Calculated properties

Calculations on Mg_4 on O-terminated TiN(111), O filling every site of the next N layer (no reaction with the surface) with r²SCAN+rVV10 (remark: this method missed its lab check; an idealized termination) yield a heaped or upright form energy, taken relative to the flat-lying form of 1.15 eV.